SrZnSbF in P4/nmm, neutral zinc self-interstitial, 32-site supercell by HSE06 hybrid DFT (remark: doubtful) → total spin magnetic moment of the cell 0.000 μB
BaPb3, (0001)-oriented film, ≈14-Å-thick layer by HSE06 hybrid DFT → calculated E_gap 0.00 eV
RuN2 in Pnnm, Bi substituting for Ru, 1 in 8 by WC (remark: doubtful: it includes the strain energy of another functional's geometry) → substitutional energy 3.09 eV
TiMnO4 in Cccm, neutral oxygen vacancy (next to 1 Mn and 2 Ti), 36-site supercell by HISS (remark: doubtful) → calculated widest band gap in the vicinity of the Fermi level 2.249 eV
Ca2MnPt4Ga3 in P-4m2 by r2SCAN meta-GGA → lattice parameter a 4.095 Å, length of lattice vector c 11.10 Å
Ni2AlP(010) surface in P21/c, film thickness 13.6 Å by DFT-LDA → work function φ 4.79 eV
Cs2SrMnBr6 in P-3m1 by HSE06 hybrid DFT → maximum atom-resolved spin moment 4.675 μB
MgYAl in P31m, gallium on the aluminum site (next to 3 Mg and 6 Y), substitution level 1/9 by HSE06 hybrid DFT → electronic density of states near the Fermi level (within about 0.4 eV) 0.235 states/eV per atom
La3Al3Ga in Imm2 by PET-MAD-S 1.6 (machine-learned potential) (remark: doubtful: it relaxed to a cell whose proportions differ from the given one's by over 8%) → bulk modulus B0 48 GPa
V5Pd7(100) surface in C2/m, film thickness 12.2 Å by HSE06 hybrid DFT → calculated E_gap 0.00 eV
Ta5NbW6 in Immm, (001) surface, 13.6 Å film by r2SCAN meta-GGA → work function φ 4.83 eV
Pd10CdGaAs2 in Pmmm, silver on the palladium site (next to 2 As), x_Ag = 5% by GGA-PBEsol (remark: doubtful: the average over energy may be far from the value at the Fermi level itself, and can even change the other way) → electronic density of states near the Fermi level (within about 0.4 eV) 0.238 states/eV per atom
Sc4Ag2ZnGa in R-3m by r2SCAN+SOC (remark: doubtful: it includes the strain energy of another functional's geometry) → E_f -0.43 eV atom⁻¹
TiW3 in Fm-3m, neutral titanium on the tungsten site (next to 8 W), 32-site supercell by SCAN+rVV10 → electronic density of states near the Fermi level (within about 0.4 eV) 0.891 states/eV per atom
DyAgPb in P63mc by TASK → net magnetic moment μ 1.62 μ_B/atom
IrGe2 in C2/m, neutral iridium on the germanium site (5-fold site), 36-site supercell by HSE12s → electronic density of states near the Fermi level (within about 0.4 eV) 0.331 states/eV per atom